According to r²SCAN, Zr3TiO8 [I-42m] has a calculated band gap of 3.88 eV.
At the HSE06 with spin-orbit coupling level, K2ZnGe2O6 [C222_1] shows a calculated band gap of 4.80 eV.
At the TASK level, YAl2N3 [Cmc21] shows a calculated band gap of 3.40 eV.
According to r²SCAN, Sr3ZnAl4 [P6_3mc] has a calculated band gap of 0.00 eV.
At the DD-RSH-CAM with spin-orbit coupling level, LaRhTeO6 [P-31c] shows a calculated band gap of 5.65 eV.
At the HSE level, BaSnF6 [R-3] shows a calculated band gap of 7.57 eV.
At the r2SCAN+U level, Ba4Ag2O7 [P2_1/c] shows a calculated band gap of 1.43 eV.
At the r²SCAN level, Ba2O [P4/nmm] shows a calculated band gap of 0.00 eV.